Calculated properties

| Compound | Symmetry | Case | Theory | Result |
|---|---|---|---|---|
| CsMgI<sub>3</sub> | P6<sub>3</sub>/mmc | constrained to the CsMnI<sub>3</sub> lattice | DFT (r2SCAN) | hole mass (harmonic mean over directions) 0.967 m_e |
| TiVN<sub>2</sub> | Pmm2 | ε<sub>biax</sub> = -1% in the (010) plane | LDA (VWN) | density of states within about 0.2 eV of the Fermi level 0.769 states/eV per atom; mean Fermi velocity 2.198 10⁵ m/s |